Calculated properties

When a Zn atom (neighbours O at 1.94, 1.98, 2.09 and 2.44 Å; nearest metal In at 2.95 Å; 2.01 Å from the defect) at an O vacancy (charge +1; the missing O was bonded to 1 In, 1 Ga and 1 Zn; nearest metals Ga at 1.7 Å, Zn at 2.0 Å, In at 2.5 Å, Ga at 3.1 Å and In at 3.4 Å) in amorphous indium gallium zinc oxide with an atomic ratio of In:Ga:Zn = 1:3:2 is calculated with DFT-r2SCAN (remark: a learned potential made the glass; this form is never the stable one in HSE06), the s-orbital spin population in the atom's PAW sphere is 0.025 electrons, the n_p↑ − n_p↓ within the atomic PAW sphere is 0.036 electrons and the d-projected spin population within the atomic PAW sphere is 0.012 electrons.
We ran transition-state theory on r2SCAN+rVV10 on the reaction Si-O + HCl → Si-Cl + H-O of one molecule with one Si-O bond in porous OSG (SiCOH) network of composition Si27C18O45H54 with three Si atoms for every two methyl groups (scission of a representative 1.61 Å bond, with 4 O around the attacked silicon and 2 Si subtending 149° at the leaving oxygen) (remark: not checked against measurements; the glass is a bond-switching model; rough, as the saddle's unstable mode wasn't resolved; no tunnelling or back reaction) and found that its log₁₀ A (pre-exponential factor A in s⁻¹, with zero-point correction, 25 °C) is 10.7, its log₁₀ of the elementary-step rate constant in s⁻¹ once the molecule has reached the bond, at 400 °C is -2.0, its log10 of the rate in s⁻¹, normalized per bond, at the equilibrium gas loading for 1 bar and 400 °C is -5.8, its log₁₀ A (pre-exponential factor A in s⁻¹, with zero-point correction, 400 °C) is 11.0, its log₁₀ of the elementary-step rate constant in s⁻¹ once the molecule has reached the bond, at 900 °C is 3.6 and its log10 of the rate in s⁻¹, normalized per bond, at the equilibrium gas loading for 1 bar and 900 °C is -1.1.
We ran r2SCAN with semicore states on a Ga atom (bonded to 4 O at 1.81 to 1.85 Å) in low-density a-InGaZnO4 (ρ = 5.24 g/cm³) (melt-quench model no. 5, without defects) (remark: such values missed their lab check; a learned potential made the glass) and found that its C_Q (e²qQ/h) of ⁷¹Ga is 13.6 MHz.
We ran r2SCAN+rVV10//rev-vdW-DF2 on on Ru(0001), the step Ru(cyclo-CH2CHCHCHCHCH)(C6H6)(a) → Ru(C6H6)(a) + cyclo-CH2CHCHCHCHCH(a) (remark: the same calculation in rev-vdW-DF2 missed its lab check; the barrier may be far too high, as the path may not begin at the reactant's lowest pose) and found that its activation energy (E_a) relative to the adsorbed reactant state is 1.09 eV.
We ran HSE06 on r2SCAN geometries on an O atom (bonded to 1 In and 3 Ga; 3.27 Å from the defect) at an O vacancy (charge +2; the missing O was bonded to 1 In and 2 Ga; nearest metals Ga at 1.7 Å, Ga at 1.9 Å, In at 2.2 Å, In at 3.2 Å and Ga at 3.5 Å) in amorphous In-Ga oxide (In:Ga = 1:2) (remark: such values missed their lab check; a learned potential made the glass) and found that its electric quadrupole coupling constant C_Q of the O-17 nucleus is -2.25 MHz.
We ran r2SCAN+rVV10 on a gain peak (mostly the C-C stretch of CH bonded to two C) in the infrared difference spectrum (after less before, reacting groups only, field normal to the surface, 20 cm-1 line width) of the step O-H* + SiPh(OMe)3 → O-SiPh(OMe)2* + MeOH on α-cristobalite SiO2(101) with 4.9 single silanols per nm² (1.6 nm² cell) (remark: not checked against measurements; the product may have lower forms) and found that its gain in integrated IR intensity per cell, taken as that of one line of matching height is 3.1 km/mol.
We ran rev-vdW-DF2 on CH3CCH2* dissociation into CH3CCH* and H* on the Si-terminated C49-TiSi2(021) surface (a < c < b) (remark: this method missed its lab check) and found that its activation energy (E_a) relative to the adsorbed reactant state is 0.53 eV.
We ran DFT-r2SCAN on W in Im-3m (under (123)[11-1] shear, all other stress components relaxed) and found that its shear modulus G at small strain is 173 GPa.
When wz-AlN with Ge and compensating vacancies on 18.8% and 6.25% of the cation lattice sites, respectively (stress-free, Al36Ge9N48 SQS supercell, one configuration) is calculated with DFT-PBEsol (remark: the same calculation in r2SCAN+rVV10 missed its lab check), the ion-clamped dielectric constant perpendicular to c is 4.79 and the ε∞ (E ∥ c) is 4.98.
When H atom adsorbed on bare TiN(100) (0.86/nm² coverage) is calculated with vdW-DF2 (remark: the same calculation in r2SCAN+rVV10 missed its lab check), the adsorption energy (negative if bound) is -2.35 eV and the binding energy relative to ½ H2 (negative = more stable than ½ H2) is 0.10 eV.
When Sn on Si's site in zinc-blende GeSi in F-43m (ordered model, neutral) is calculated with DFT-PBEsol, the d_Sn–Ge (4 nearest Ge) is 2.57 angstrom and the longitudinal force constant Φ_L(Sn–Ge) for the 4 Ge atoms nearest to Sn is 7.5 eV/Å².
We ran HSE06 on r2SCAN geometries on a Zn atom (bonded to 4 O; 2.29 Å from the defect) at an O vacancy holding one H (charge +1; as H on metal; the missing O was bonded to 1 In and 3 Zn; nearest metals Zn at 2.0 Å, In at 2.1 Å, Zn at 2.4 Å, Zn at 2.5 Å and Zn at 3.4 Å) in amorphous indium gallium zinc oxide with an atomic ratio of In:Ga:Zn = 3:1:2 (remark: such values missed their lab check; a learned potential made the glass) and found that its C_Q(⁶⁷Zn) is 36.1 MHz.
We ran PBEsol on HSE06 geometries on Mn on Si's site in diamond cubic Si in Fd-3m (charge +1, spin 1, about Td symmetry) (remark: may be spin-contaminated) and found that its summed spin population Σρ(Mn) is 3.23 electrons and its summed spin population Σρ(Si) is -1.23 electrons.
When Mo(N(CH3)2)3 adsorbed on Mo(110) is calculated with optB88-vdW//rev-vdW-DF2 (remark: the same calculation in rev-vdW-DF2 missed its lab check), the formation energy referenced to solid Mo and gas-phase CH4, NH3 and H2 is 2.79 eV.
When the aqueous cleavage of the Si-P bond of SiH2(OH)-PH2 (a cluster model of phosphorus-doped silicon) by water (in pure water, 3 extra waters treated explicitly, direct reaction without adduct formation, not the most favorable pathway found) is calculated with ωB97M-V/C-PCM//B3LYP-D4 (remark: this method missed its lab check; rough, as a constrained structure stands in for a saddle), the overall free-energy barrier ΔG‡ (25 °C, largest climb from the reactants or any earlier minimum) is 119.4 kJ/mol.
We ran HSE06 on r2SCAN+rVV10 geometries on polar orthorhombic Hf0.5Zr0.5O2 (space group 29) with cation-site Er at 6.25% and compensating O vacancies on 1.56% of the O sublattice ((001) layer biaxially strained by -2%, one Hf15Zr15Er2O63 quasirandom cell, no configurational averaging) (remark: not checked against measurements; 4f levels left out) and found that its computed band gap E_g (counting any defect levels) is 4.90 eV.
When the P21/c monoclinic phase of ZrO2 with Be dopants at 3.12% of cation sites and charge-neutralizing O vacancies at 1.56% of sites (lattice-matched to the polar phase's (111) plane under 0% biaxial strain, own minimum-energy orientation, cation disorder from a single Zr31BeO63 SQS) is calculated with DFT-PBEsol (remark: not checked against measurements; the monoclinic phase is strongly distorted), the shortest pseudocubic lattice parameter is 5.099 angstrom, the intermediate pseudocubic lattice parameter is 5.173 angstrom and the long-axis lattice parameter of the pseudocubic cell is 5.365 angstrom.
We ran ωB97M-V/C-PCM//B3LYP-D4 on the aqueous oxidation of the Ge-H bond of Ge(GeH3)(OH)2-H (a cluster model of germanium) by H2O2 (3 further explicit waters, etchant at 1 mol/L, one-step oxidation) (remark: this method missed its lab check; B3LYP-D4 and ωB97M-V disagree, so the saddle may be misplaced; probably too high, as this functional overestimates saddles with a long O-O bond; ωB97M-V's barriers for Ge and SiGe are far above those from measured etch rates) and found that its overall free-energy barrier ΔG‡ (25 °C, largest climb from the reactants or any earlier minimum) is 159.3 kJ/mol and its log10 of the reaction rate per bond in 1/s from the Eyring equation at 25 °C with 1 M etchant is -15.1.
We ran r2SCAN-D4//PBE0-D3(BJ) on the gas-phase reaction [VBr4]2 → 2 VBr4 (remark: not checked against measurements; a ground state's spin is unsure; the dimer is a loose pair) and found that its heat of dissociation at 298 K is 9.6 kJ/mol.
When the gas-phase RhCl3 + Zn(C2H5)2 ligand-exchange product complex before dissociation into Rh(C2H5)Cl2 and Zn(C2H5)Cl (total electron spin 0) is calculated with ωB97X-D3(BJ), the distance between the Zn and Cl atoms that become bonded in the reaction is 2.33 angstrom and the Zn–Cl Mayer BO (bond made in the reaction) is 0.49.
We ran PBE0-D3(BJ)//ωB97X-D3(BJ) on the process BaCl(g) + e⁻ → Ba(g) + Cl⁺(g) + 2e⁻ (remark: not checked against measurements) and found that its thermodynamic energy threshold E_thr at 0 K is 17.74 eV.
We ran rev-vdW-DF2 on the reaction Ni(dmap)2* → Ni(dmap)* + dmap* on Ni(111) (dmap: 1-dimethylamino-2-propoxide) (remark: DFT didn't follow the whole path) and found that its length of the breaking Ni-N bond in the transition state is 2.22 angstrom, its ν_imag of the transition state (magnitude, slab frozen) is 155 cm⁻¹, its total net Bader charge of the adsorbed species in the TS geometry is -0.36 e and its E_ZPE(TS) − E_ZPE(IS) is -0.02 eV.
We ran DFT-r2SCAN on wurtzite ZnO doped with 50% Mg on the cation sites ((0001) layer biaxially strained by +2%, one Zn24Mg24O48 quasirandom cell, no configurational averaging) (remark: not checked against measurements) and found that its thickness-mode electromechanical coupling coefficient kt² is 28.2 %.
When a C atom (in C12H14Hf; bonded to 3 H and C; 1.1 Å above the adsorbate-free surface's top heavy atom) of the adsorbed product of the step O-H* + O-Hf(MeCp)2(OMe)* → (O)2Hf(MeCp)2* + MeOH (earlier: Hf(MeCp)2Me(OMe) binds at O-H and loses Me as CH4) on (-111)-oriented monoclinic HfO2 after surface hydroxylation (2.3 × 10¹⁴ terminal and 2.3 × 10¹⁴ bridging OH groups/cm²) (adsorption density 0.76 nm⁻²) is calculated with r2SCAN ΔSCF on r2SCAN+rVV10 geometries (remark: not checked against measurements; the product may have lower forms), the core-level C 1s binding-energy shift (relative to C bonded to 3 H and C in gaseous Hf(MeCp)2Me(OMe)) is -0.16 eV, the initial-state part of the C 1s shift (relative to C bonded to 3 H and C in gaseous Hf(MeCp)2Me(OMe)) is 1.06 eV and the final-state (screening) part of the C 1s shift (relative to C bonded to 3 H and C in gaseous Hf(MeCp)2Me(OMe)) is -1.22 eV.